{"formula": "tetragonal TiAl (titanium aluminide)", "sg": "P4/mmm", "case": "self-supporting film (orientation (110), thickness 2.95 nm), 21 atomic layers thick, Al-terminated on both sides, indices refer to the four-atom unit cell", "xc": "r2SCAN", "remark": "magnetic here, unlike the bulk, perhaps spuriously", "relaxed interlayer distance between layers 1 and 2 from the top [Å]": 1.294, "relaxed interlayer distance between layers 2 and 3 from the top [Å]": 1.418, "relaxed interlayer distance between layers 3 and 4 from the top [Å]": 1.423}
{"formula": "hexagonal IrAl3", "sg": "P6_3/mmc", "case": "self-supporting film (orientation (0001), thickness 1.16 nm), atomic layers: 9, termination: Al on both faces, as-cut spacing to next Al/Ir layer: 1.32 Å", "xc": "r2SCAN", "remark": "magnetic here, unlike the bulk, perhaps spuriously", "relaxed interlayer distance between layers 1 and 2 from the top [Å]": 1.172, "relaxed interlayer distance between layers 2 and 3 from the top [Å]": 1.386, "relaxed interlayer distance between layers 3 and 4 from the top [Å]": 1.224}
{"formula": "cubic HfN (hafnium nitride)", "sg": "Fm-3m", "case": "self-supporting film (orientation (100), thickness 0.45 nm), thickness of 2 atomic planes", "xc": "r2SCAN", "relaxed interlayer distance between layers 1 and 2 from the top [Å]": 2.221}